Calculated properties

| compound | space group | case | theory | result | expt. |
|---|---|---|---|---|---|
| orthorhombic ordered PbSnSTe$_{0.5}$Se$_{0.5}$ | Pmm2 | under biaxial strain of +3% in the (001) plane | r2SCAN | computed smallest direct gap 0.232 eV | - |
| cubic Ba$_2$TiRuO$_6$ | Fm$\bar{3}$m | - | r2SCAN | volume 12.8 Å³/atom | - |
| NaCl-type thallium(I) iodide | - | - | PBEsol0 | computed smallest direct gap 2.977 eV | TlI (Cmcm): band gap = 2.8 eV |
| cubic AuInCr$_4$S$_8$ | F$\bar{4}$3m | moments aligned ferromagnetically | PBEsol | computed band gap 0.00 eV | - |